## gaseous SiF3(OtBu)⁺, doublet, cation of: (tert-butoxy)trifluorosilane
ωB97X-D3(BJ) results
minimum center–ligand bond length r(Si–F): 1.551 Å
longest Si–F distance from the central atom to a ligand: 1.565 Å
interatomic distance d(Si-O): 1.674 Å
F-Si-F bond angle (min.): 111 °
widest F–Si–F angle: 113 °
smallest fluorine–silicon–oxygen angle: 105 °

## gaseous SiF4⁺, doublet, cation of: silicon tetrafluoride
ωB97X-D3(BJ) results
minimum center–ligand bond length r(Si–F): 1.526 Å
longest Si–F distance from the central atom to a ligand: 1.647 Å
F-Si-F bond angle (min.): 75 °
widest F–Si–F angle: 119 °

## gaseous SiF3(O2CH)⁺, doublet, cation of: trifluoro(formato)silane
ωB97X-D3(BJ) results
minimum center–ligand bond length r(Si–F): 1.544 Å
longest Si–F distance from the central atom to a ligand: 1.556 Å
minimum center–ligand bond length r(Si–O): 1.740 Å
longest Si–O distance from the central atom to a ligand: 3.170 Å
F-Si-F bond angle (min.): 114 °
widest F–Si–F angle: 115 °

## gaseous SiF4(NMe3), name: tetrafluoro(trimethylamine)silicon
ωB97X-D3(BJ) results
minimum center–ligand bond length r(Si–F): 1.605 Å
longest Si–F distance from the central atom to a ligand: 1.614 Å
interatomic distance d(Si-N): 2.108 Å
F-Si-F bond angle (min.): 96 °
widest F–Si–F angle: 119 °
smallest fluorine–silicon–nitrogen angle: 84 °